DFT results

According to SevenNet-l3i5 (machine-learned potential), LaBiGa2O6 in R3 has an elastic constant C44 of 57.66 GPa, a Poisson's ratio (Hill average) of 0.290, a longitudinal speed of sound in a polycrystal of 5.179 km/s, a transverse speed of sound in a polycrystal of 2.818 km/s and an elastic Debye temperature of 405.1 K.
At the PET-OMat-S (machine-learned potential) level, Mg4Rh3Ir in R-3m shows an elastic constant C44 of 50.90 GPa, a Poisson's ratio (Hill average) of 0.290, a longitudinal speed of sound in a polycrystal of 4.909 km/s, a transverse speed of sound in a polycrystal of 2.669 km/s and an elastic Debye temperature of 357.8 K.